Simulation summary

* Ca1 P1 Pt1 (space group P213), (001) slab, 9.3 Å film: r2SCAN+SOC density of states within about 0.2 eV of the Fermi level 0.344 states/eV per atom